Crystal & Space group & Case & Theory & Remark & Highest phonon wavenumber at q = 0 (without LO–TO splitting) [cm-1] \\
\hline
In2AlGaSe4 & P1 & +0.8% biaxial strain in the (001) plane & PBEsol & without LO-TO splitting & 368 \\